DFT results

VPdPt2 in I4/mmm
functional: r²SCAN
mean spins with what they induce (V): 1.13 μB

LaCoRuO6 in P312
functional: r²SCAN
mean spins with what they induce (Co): 0.28 μB
mean spins with what they induce (Ru): 2.27 μB

La2MnTiO6 in P21/c, no. 14
functional: r2SCAN+U
mean spins with what they induce (Mn): 5 μB

BaSrNiWO6 in F-43m, no. 216
functional: r2SCAN+U
mean spins with what they induce (Ni): 2 μB

GeVO4 in Cmmm
functional: r2SCAN+U
mean spins with what they induce (V): 1 μB

Sr2CoMoO6 in C2/m, no. 12
functional: r2SCAN+U
mean spins with what they induce (Co): 3 μB

TlRuTeO6 in P312, no. 149
functional: r²SCAN
mean spins with what they induce (Ru): 2.89 μB

KIrCl6 in C2/c, no. 15
functional: r2SCAN+rVV10
mean spins with what they induce (Ir): 2 μB

Sr2HoRuO6 in P21/c, no. 14
functional: r²SCAN
mean spins with what they induce (Ru): 2.91 μB

SnV2WO8 in Cmmm, no. 65
functional: r2SCAN+U
mean spins with what they induce (V): 2 μB

CrPaSiO6 in P-31c, no. 163
functional: r2SCAN+U
mean spins with what they induce (Cr): 3 μB

Tl3CrF6 in P21/c, no. 14
functional: r2SCAN+U
mean spins with what they induce (Cr): 3 μB

AgGaCr4Se8 in F-43m, no. 216
functional: r²SCAN
mean spins with what they induce (Cr): 3 μB

MgTi2MnIr2Ga2 in P-4m2, no. 115
functional: r²SCAN
mean spins with what they induce (Mn): 4.52 μB

C7H5CuN3O2 in Pnma, no. 62
functional: r2SCAN+rVV10
mean spins with what they induce (Cu): 1 μB

Mn2Ge3O8 in C2/m, no. 12
functional: r2SCAN+U
mean spins with what they induce (Mn): 5 μB